crystal & case & theory & result \\
\hline
initially clean Cu(110) with 8.4 N atoms added per nm² & recoil ejection of N from the surface, single trajectory, topmost N bonded to 4 Cu atoms of the slab and given 6.308 eV of kinetic energy along the outward normal, 0.72 nm² supercell, T = 0 K & r2SCAN molecular dynamics & atomic-sphere magnetic moment of the N at t = 5.92 fs 0.00 μB; atomic-sphere magnetic moment of the N at t = 12.81 fs 0.61 μB; atomic-sphere magnetic moment of the N at t = 20.25 fs 1.13 μB; atomic-sphere magnetic moment of the N at t = 32.56 fs 1.68 μB; atomic-sphere magnetic moment of the N at t = 47.75 fs 1.82 μB; atomic-sphere magnetic moment of the N at t = 64.55 fs 1.88 μB \\
isolated h-BN monolayer & recoil ejection of N from the surface, 20.71 eV recoil of the topmost N atom (3 N-B bonds to the surface) at 25° to the outward normal, random open azimuth, 4.06 nm² supercell, 0 K, one trajectory & r2SCAN molecular dynamics & atomic-sphere magnetic moment of the N at t = 39.62 fs 1.73 μB; atomic-sphere magnetic moment of the N at t = 49.08 fs 1.85 μB \\